Calculated properties

## Y3ScO6 [R3], +1.6% uniaxial strain along [0001]
DFT (PBEsol) results
remark: doubtful
harmonic mean of the directional hole effective masses: 2.519 mₑ

## Cu2ZnSiS3Te [P1]
DFT (PBEsol) results
harmonic mean of the directional hole effective masses: 0.433 mₑ
energy measured from that of the Cm ordering with an unlike-pair fraction of 50%: 7.637 meV atom⁻¹

## ZnGa2SSe3 [P1]
r2SCAN meta-GGA results
harmonic mean of the directional hole effective masses: 0.385 mₑ

## Mg2Hg3S4Se [I-4m2]
TASK results
harmonic mean of the directional hole effective masses: 0.498 mₑ

## Ag2ZnGeS2Se2 [Fmm2]
MGGAC results
remark: doubtful
harmonic mean of the directional hole effective masses: 0.447 mₑ

## ScZrNO2 [I212121]
TM results
harmonic mean of the directional hole effective masses: 1.004 mₑ

## Cs2ThBr6 [Fm-3m], on the lattice of Cs2ThI6
HSE06 hybrid DFT results
remark: doubtful
harmonic mean of the directional hole effective masses: 2.823 mₑ

## SrTiO3 (STO) [I4/m], -2% biaxial strain in the (001) plane
DFT (PBEsol) results
harmonic mean of the directional hole effective masses: 2.151 mₑ
strain energy per atom: 4.338 meV atom⁻¹
mean in-plane normal stress in the tension-positive convention: -2.474 GPa

## PbCdSn2SeS3 [Cm]
DFT (PBEsol) results
remark: doubtful: the gap is so narrow that the bands may be inverted
harmonic mean of the directional hole effective masses: 0.202 mₑ

## Mg3Be2Se2Te3 [Imm2]
DFT (PBEsol) results
remark: doubtful
harmonic mean of the directional hole effective masses: 0.681 mₑ

## NaLiZnS2 [P3m1]
r2SCAN meta-GGA results
harmonic mean of the directional hole effective masses: 0.792 mₑ

## BeZnSe2 [Cm], +1.6% uniaxial strain along [010], other dimensions held
DFT (PBEsol) results
harmonic mean of the directional hole effective masses: 0.348 mₑ
strain energy per atom: 1.793 meV atom⁻¹
uniaxial normal stress (compression negative): 1.959 GPa

## Al2Ga3N3As2 [C2], +3% biaxial strain in the (001) plane, other dimensions held
HSE06 hybrid DFT results
remark: doubtful
harmonic mean of the directional hole effective masses: 0.375 mₑ

## Ta4Os2NiPdSn4 [I-4], +3% biaxial strain in the (001) plane, other dimensions held
DFT (PBEsol) results
remark: doubtful
harmonic mean of the directional hole effective masses: 0.456 mₑ

## C12H14N4O6Zn [P-1], at 0.5 GPa
HSE06+D3(BJ) results
remark: doubtful
harmonic mean of the directional hole effective masses: 3.355 mₑ

## Os2Sb2TeS [P-1], -1.2% uniaxial strain along [010]
r2SCAN meta-GGA results
harmonic mean of the directional hole effective masses: 0.628 mₑ
strain energy per atom: 2.099 meV atom⁻¹
uniaxial normal stress (compression negative): -2.697 GPa

## GaAlAs2 [P-4m2]
DFT (PBEsol) results
harmonic mean of the directional hole effective masses: 0.155 mₑ

## C14H18Au2Cl4N2 [C2/m], +1.5% biaxial strain in the (001) plane
rVV10 results
harmonic mean of the directional hole effective masses: 1.423 mₑ
strain energy per atom: 0.466 meV atom⁻¹
mean in-plane normal stress in the tension-positive convention: 0.439 GPa

## BaB2PbO6 [R-3]
DFT (PBEsol) results
harmonic mean of the directional hole effective masses: 2.661 mₑ

## Cu2Al2Se2TeS [P1]
DFT (PBEsol) results
harmonic mean of the directional hole effective masses: 0.337 mₑ

## C11H17NO3 [P1]
rVV10 results
remark: doubtful: the cell isn't fully relaxed
harmonic mean of the directional hole effective masses: 4.475 mₑ

## CsKNaYCl6 [F-43m]
optB88-vdW results
remark: doubtful
harmonic mean of the directional hole effective masses: 1.764 mₑ

## ordered Mg0.5Hg0.5Te [Pmn21], +1.5% uniaxial strain along [010]
PBEsol+D3 results
harmonic mean of the directional hole effective masses: 0.189 mₑ

## TlNiAlF6 [P312], +2.4% biaxial strain in the (0001) plane
r2SCAN meta-GGA results
remark: doubtful
harmonic mean of the directional hole effective masses: 8.953 mₑ